Simulation summary

According to PBEsol, hexagonal GaCuHf [P-62m, hexagonal] (remark: without LO-TO splitting) has a highest zone-center phonon frequency of 240 cm⁻¹.

At the PET-OMAD-S (machine-learned potential) level, hexagonal SnNb$_4$C$_3$ [P6$_3$/mmc, hexagonal] (remark: without LO-TO splitting) shows a highest zone-center phonon frequency of 627 cm⁻¹.

At the SevenNet-l3i5 (machine-learned potential) level, rhombohedral In$_2$YRbI$_6$ [R3, rhombohedral] (remark: doubtful: it relaxed to a cell whose proportions differ from the given one's by over 8%; without LO-TO splitting) shows a highest zone-center phonon frequency of 137 cm⁻¹.

At the PET-OMat-S (machine-learned potential) level, tetragonal Fe$_5$V$_4$Ge [P4/mmm, tetragonal] (remark: without LO-TO splitting) shows a highest zone-center phonon frequency of 310 cm⁻¹.